crystal, space group, theory, remark, magnetization M [μ_B/atom]
Pt4Ge, P-4m2, r²SCAN, -, 0.00
CoMoF7, Imma, HSE06+D3, -, 0.00
Rh2WO6, #136, HSEsol, -, 0.00
LiV2OF7, C2/m, r2SCAN+U+rVV10, -, 0.00
Cs2AgW(SH)S4, #25, HSE06, -, 0.00
RhNb2O7, #20, r2SCAN+rVV10, the magnetic order is undecided, 0.10
Y2MgZrO6, #146, r²SCAN, -, 0.00
LiBaLa5Mo2Tc3O18, #1, HSE06, -, 0.10
Sn2RuSe6, #12, r2SCAN+rVV10, -, 0.00
Y2MgCo5Ni4, #160, r²SCAN, the magnetic order is undecided, 0.73
In5BiSe, #156, r2SCAN+rVV10, -, 0.00
ScFe2GeC, Cmcm, GGA-PBEsol, the magnetic order is undecided, 0.00
BaMn3Se4, #152, r²SCAN, -, 0.00
CaGe2As2, #2, r²SCAN, -, 0.00
Rh2OS2, #13, r2SCAN+rVV10, -, 0.00
FeIn2Si, P42/mnm, r²SCAN, the magnetic order is undecided, 0.56
NiGe4, #164, r²SCAN, -, 0.00
BaYNiO4, C2/m, r2SCAN+U, the magnetic order is undecided, 0.14
Ca4AuSb3, #9, r²SCAN, -, 0.00
LaGeNbSe5, #62, r2SCAN+rVV10, -, 0.00
NiAu2ZrO4, #15, r2SCAN+U, -, 0.00
Sn3Bi2, #139, r2SCAN+rVV10, -, 0.00
Cr5B, #139, r²SCAN, -, 0.00
SrIn2WTe6, P1, r²SCAN, -, 0.00
AuBO2, P1, r²SCAN, -, 0.00
PmUSn3, #71, r²SCAN, 4f moments left out, 0.00
AlGe2N3, Cc, r²SCAN, -, 0.00
Ag3Fe3Al2O3F12, #155, r²SCAN, -, 0.00
Fe6GeSi, #123, r²SCAN, -, 1.78
MgNiO(BO3), Pnma, r2SCAN+U, -, 0.00
Sr2ZrSe4, #55, r2SCAN+rVV10, -, 0.00
RuO2, P21/m, r²SCAN, -, 0.00